crystal  space group  theory  hyperbolic bandwidth [eV]  average interband dielectric loss factor ε″ over the 800–2500 nm band
Ni4CdP3  Imm2  DFT-r2SCAN  0.00  39
HfRhZn11  C2/m  DFT-r2SCAN  0.00  52
rhombohedral Sc<sub>4</sub>NiCu<sub>2</sub>Ag  R-3m, rhombohedral  DFT-r2SCAN  0.00  16
tetragonal Y<sub>5</sub>RuPd<sub>4</sub>  P4/mmm, tetragonal  DFT-r2SCAN  0.00  26